Calculated properties

Al3Sc in #221, interstitial phosphorus atom, most stable site, P next to 5 Al and 4 Sc, host Al displaced off the lattice sites, P taken from P2 gas by r2SCAN+rVV10 on rescaled r2SCAN geometries (remark: not checked against measurements) => solution energy without ZPE correction 0.76 eV, solution energy including r2SCAN zero-point energy 0.79 eV